DFT results

triclinic C₂₀H₂₂Cl₂N₂O₆PdS₂ (P-1) by r2SCAN+rVV10 -> mean Bader charge (N) 0.36 e, mean Bader charge (H) 0.11 e, mean Bader charge (Pd) 0.51 e, mean Bader charge (C) 0.05 e, mean Bader charge (O) -0.73 e, mean Bader charge (S) 0.43 e
monoclinic BaAu₂Al₂ (C2/c) by DFT-r2SCAN -> mean Bader charge (Ba) 1.36 e, mean Bader charge (Au) -2.33 e, mean Bader charge (Al) 1.65 e
monoclinic Bi₂(SeO₃)₂(SeO₄) (C2/c) by DFT-r2SCAN -> mean Bader charge (Bi) 2.11 e, mean Bader charge (Se) 2.40 e, mean Bader charge (O) -1.14 e
monoclinic La₆Sb₃As₂Te (C2/m) by r2SCAN+rVV10 -> mean Bader charge (La) 1.61 e, mean Bader charge (Sb) -1.62 e, mean Bader charge (As) -1.74 e, mean Bader charge (Te) -1.33 e